Calculations on a neutral Zn vacancy in Zn2Ge3O8 (C2/m) (Zn-rich) with r²SCAN yield a unrelaxed formation energy of 7.43 eV.
With r²SCAN, we obtain for a neutral Ti vacancy in TiAl2 (Cmmm) (Ti-rich) a unrelaxed formation energy of 2.42 eV and a change of net moment of 0.0 μB.
With r²SCAN, we obtain for a neutral Ca-site vacancy in monoclinic Al2Ca4Si2O11 (C2, #5) (site 2a at 0 0 0, Ca-rich) a unrelaxed formation energy of 9.47 eV and a change of net moment of 2 μB.
Calculations on a neutral O-site vacancy in tetragonal ordered Mg0.2Cd0.8O (I-4, #82) (site 2c at 0 0.5 0.25, O-rich) with r²SCAN yield a unrelaxed formation energy of 2.57 eV and a change of net moment of 0.0 μB.
With r²SCAN, we obtain for a neutral Co-site vacancy in tetragonal CoLaGe3 (I4mm, #107) (Co-rich) a unrelaxed formation energy of 1.58 eV and a change of net moment of 0.0 μB.
Calculations on a neutral Ag-site vacancy in tetragonal V4Ag2SrO12 (P4/nbm, #125) (Ag-rich) with r²SCAN yield a unrelaxed formation energy of 1.76 eV and a change of net moment of 1 μB.
With r²SCAN, we obtain for a neutral Co-site vacancy in tetragonal InCo2Zr2 (P4/mbm, #127) (Co-rich) a unrelaxed formation energy of 0.90 eV and a change of net moment of 1.2 μB.
With r²SCAN, we obtain for a neutral P-site vacancy in rhombohedral silicon oxide phosphate (R-3, #148) (P-rich) a unrelaxed formation energy of 16.19 eV and a change of net moment of 1 μB.
With r²SCAN, we obtain for a neutral Li vacancy in Li3SmSb2 (P-3m1) (site 1a at 0 0 0, Li-rich) a unrelaxed formation energy of 1.34 eV.
Calculations on a neutral Co vacancy in Sr2Co2O5 (Ima2) (site 4a at 0 0 0.5, Co-rich) with r²SCAN+U yield a unrelaxed formation energy of 4.97 eV and a change of net moment of -2.4 μB.
Calculations on a neutral Nb-site vacancy in monoclinic Nb2Ca4O9 (P2_1/c, #14) (site 4e at 0.18 0.51 0.34, Nb-rich) with r²SCAN yield a unrelaxed formation energy of 18.95 eV and a change of net moment of 1 μB.
Calculations on a neutral Al-site vacancy in lutetium aluminum garnet (LuAG) (site 24d at 0.38 0 0.25, Al-rich) with r²SCAN yield a unrelaxed formation energy of 13.02 eV and a change of net moment of 1 μB.
Calculations on a neutral Sn-site vacancy in tetragonal tin monophosphide (Sn-rich) with r²SCAN yield a unrelaxed formation energy of 1.59 eV.
Calculations on a neutral Zn vacancy in La4ZnGa3 (I4/mmm) (Zn-rich) with r²SCAN yield a unrelaxed formation energy of 0.80 eV.
With r²SCAN, we obtain for a neutral Zn-site vacancy in tetragonal ordered ZnSn0.5Si0.5P2 (I-4, #82) (site 2c at 0 0.5 0.25, Zn-rich) a unrelaxed formation energy of 3.62 eV.
With r²SCAN, we obtain for a neutral Sc vacancy in Sc2O (I41/amd) (Sc-rich) a unrelaxed formation energy of 2.33 eV and a change of net moment of 0.0 μB.
With r²SCAN, we obtain for a neutral Ir-site vacancy in tetragonal Ir2YSi2 (P4/nmm, #129) (site 2a at 0.75 0.25 0, Ir-rich) a unrelaxed formation energy of 2.91 eV and a change of net moment of 0.0 μB.
Calculations on a neutral Zr-site vacancy in orthorhombic MnZrSi2 (Immm, #71) (site 4i at 0 0 0.14, Zr-rich) with r²SCAN yield a unrelaxed formation energy of 4.29 eV and a change of net moment of 0.0 μB.
With r²SCAN+U, we obtain for a neutral O vacancy in A-site-ordered perovskite BaLaCo2O6 (P4/mmm) (site 1d at 0.5 0.5 0.5, O-rich) a unrelaxed formation energy of 1.60 eV and a change of net moment of 0.0 μB.
With r²SCAN, we obtain for a neutral Sc-site vacancy in L21 AlPd2Sc (Sc-rich) a unrelaxed formation energy of 3.26 eV and a change of net moment of 0.0 μB.
Calculations on a neutral N-site vacancy in orthorhombic Si2CN4 (Aea2, #41) (site 8b at 0.03 0.09 0.06, N-rich) with r²SCAN yield a unrelaxed formation energy of 4.25 eV and a change of net moment of 1 μB.
Calculations on a neutral W vacancy in WAl5 (P6322) (W-rich) with r²SCAN yield a unrelaxed formation energy of 3.15 eV and a change of net moment of 0.0 μB.
Calculations on a neutral Pd-site vacancy in tetragonal PbPd2Tb2 (P4/mbm, #127) (Pd-rich) with r²SCAN yield a unrelaxed formation energy of 1.66 eV and a change of net moment without 4f moments of 0.0 μB.
Calculations on a neutral O vacancy in LaY3O6 (C2) (site 4c at 0.15 0.63 0.53, O-rich) with r²SCAN yield a unrelaxed formation energy of 7.02 eV and a change of net moment of 0.0 μB.